DFT results

At the r2SCAN+rVV10 level, tetragonal CsFeSbAs (space group I4/mmm) shows a net spin moment of 0.00 μ_B/atom. At the HSEsol level, chalcopyrite CuGaS2 (space group I-42d) shows a net spin moment of 0.00 μ_B/atom. According to harmonic phonons (r2SCAN+U+rVV10, with PBE+U+D3's Born charges), CoF4 (space group I-43m) has a softest zone-centre optic mode frequency (r²SCAN+U, negative when imaginary) of 148 cm^-1, a max. phonon frequency at q = 0 (r2SCAN+U, without NAC) of 699 cm^-1, a wavenumber of the softest cell-doubling mode from r²SCAN+U (negative when imaginary) of -20 cm^-1, an imaginary soft-mode frequency from r2SCAN with a Hubbard U correction (most negative value, 0 if none) of -20 cm^-1 and a highest lattice vibrational frequency from r2SCAN with a Hubbard U correction of 735 cm^-1. According to r2SCAN+U, tetragonal CrRhTeO6 (space group P-421m) has a density of 6.54 g cm⁻³ and an energy above the lowest-energy combination of other phases of 1 meV atom⁻¹. According to DFT (r2SCAN), tetragonal LiIrGe4 (space group I4/mcm) has a mean atomic volume of 15.8 Å³/atom. According to r2SCAN+U, tetragonal MnGeO4 (space group I41md) has a largest altermagnetic band splitting of 0.31 eV, an average AM spin splitting of 0.056 eV and an energy of the lowest non-altermagnetic order relative to the lowest altermagnetic order of 1.7 meV per magnetic atom. According to PBEsol+DMFT at 600 K with a fixed double counting, paramagnetic, hexagonal MgMn6Ga4Sn2 (space group P6/mmm) (double counting: fixed, kelvin: 600) has a paramagnetic DMFT band gap of 0.0 eV, a maximum persistent local moment μ_loc (one Cartesian component, paramagnetic DMFT) of 2.9 Bohr magnetons and a maximum DMFT instantaneous local moment √⟨m_z²⟩ of 3.22 Bohr magnetons. At the r2SCAN+rVV10 level, rhombohedral GdAgS2 (space group R-3m) shows a net spin moment of 0.00 μ_B/atom. At the DFT (r2SCAN) level, tetragonal Sr2BiSb2 (space group I4/mmm) shows a density of 5.99 g cm⁻³, an atomisation energy per atom of 3.01 eV per atom and a total DOS at the Fermi energy of 0.408 per eV per atom. According to DFT (r2SCAN), orthorhombic HfNiIr2 (space group Cmcm) has a formation energy per atom of -0.68 eV per atom. At the DFT (r2SCAN) level, tetragonal Fe2Pd4As (space group P-4m2) shows a mean atomic volume of 15.2 Å³/atom. At the r2SCAN+rVV10 level, orthorhombic PbCN2 (space group Pnma) shows a calculated lowest direct bandgap of 2.27 eV. As measured, TlI (Cmcm) has a band gap of 2.79 eV. At the DFT (r2SCAN) level, cubic TlI shows a calculated band gap of 2.08 eV. According to DFT (r2SCAN), Gd2MgGe2H (space group P4/mbm) has a formation energy per atom of -0.77 eV per atom. Experiment gives AgI (phase not stated) a formation enthalpy of -61.84 kJ/mol (298 K). At the DFT (r2SCAN) level, orthorhombic AgI (space group Pnma) shows a formation energy per atom of -0.28 eV per atom. At the DFT (r2SCAN) level, monoclinic MoRe5B2 (space group Cm) (no spin) shows a mean atomic volume of 12.4 Å³/atom. At the DFT (r2SCAN) level, monoclinic AgNi(SeO3)2 (space group P21/c) shows a formation energy per atom of -0.78 eV per atom. According to DFT-PBE, cubic HfOsIrSn (space group F-43m) has a calculated band gap of 0.00 eV. At the DFT (r2SCAN) level, orthorhombic Ca2Ni3Ge2Si2 (space group Cmcm) shows a density of 5.13 g cm⁻³, an energy above the lowest-energy combination of other phases of 43 meV atom⁻¹, an atomisation energy per atom of 4.49 eV per atom and a total DOS at the Fermi energy of 0.47 per eV per atom. Experiment gives Tl2WO4 (phase not stated) a formation enthalpy of -1159 kJ/mol, or -1.716 eV/atom (298 K). At the DFT-PBE level, tetragonal Tl2WO4 (space group I-42d) shows a formation energy per atom of -1.65 eV per atom. According to DFT (r2SCAN), monoclinic Gd2OS2 (space group P21/c) has a maximum local magnetic moment of 6.86 Bohr magnetons, a μ0M of 0.00 T and an energy gain of the FM state over the most stable alternative spin configuration of -3 meV per magnetic atom. At the DFT (r2SCAN) level, NaYHg2S4 (space group C2/m) shows a calculated band gap of 2.25 eV. According to r2SCAN+U, tetragonal K3Zn2MnF9 (space group P4/mmm) has a maximum local magnetic moment of 4.18 Bohr magnetons, a μ0M of 0.00 T and an energy gain of the FM state over the most stable alternative spin configuration of -27 meV per magnetic atom. At the DFT (r2SCAN) level, RbTa(PO4)2 (space group R-3) shows a net spin moment of 0.00 μ_B/atom.